Computed values

Q: What does hybrid DFT (HSE06) give for interstitial H in 3R-MoS2 [R3m] (remark: a charge may not be stable; a lower state may be missing; not checked against measurements)?
A: The (0/-1) CTL below the CBM is 0.18 eV.